Simulation summary

BrClPd (Cc, #9), +2% [100] uniaxial strain, lateral dimensions fixed / rev-vdW-DF2 / hole conductivity effective mass (directional harmonic mean): 1.890 m_0 / strain-induced change in total energy: 0.513 meV per atom / σ_uniaxial (tensile > 0): 0.509 GPa
Ga₃InSSe₃ (P3m1, #156), -2% biaxial strain parallel to (0001) / PBE+D3(BJ) / hole conductivity effective mass (directional harmonic mean): 0.319 m_0 / strain-induced change in total energy: 6.729 meV per atom / direction-averaged in-plane stress σip (positive for tension): -2.247 GPa
AsS₉Sb₂Tl₉ (P3m1, #156), +3% biaxial strain parallel to (112̄0) / RPBE (remark: doubtful) / hole conductivity effective mass (directional harmonic mean): 1.717 m_0
monoclinic CNa₂O₃, biaxially strained by +1.5% in the (001) plane, cell otherwise fixed / r2SCAN meta-GGA (remark: doubtful) / hole conductivity effective mass (directional harmonic mean): 3.209 m_0
CdO₈W₂Zn (P2, #3), +1.6% axial strain in the [100] direction / DFT (PBE) (remark: doubtful) / hole conductivity effective mass (directional harmonic mean): 2.382 m_0
Al₃As₃In₂P₂ (R3m, #160) / optB88-vdW / hole conductivity effective mass (directional harmonic mean): 0.199 m_0
tetragonal HfO₂ / DFT (PBE) (remark: doubtful) / hole conductivity effective mass (directional harmonic mean): 1.263 m_0
ordered ZnS₀.₆₂₅Se₀.₃₇₅ (P3m1, #156), -2% axial strain in the [11̄00] direction / DFT (PBEsol) / hole conductivity effective mass (directional harmonic mean): 0.385 m_0 / strain-induced change in total energy: 2.342 meV per atom / σ_uniaxial (tensile > 0): -1.735 GPa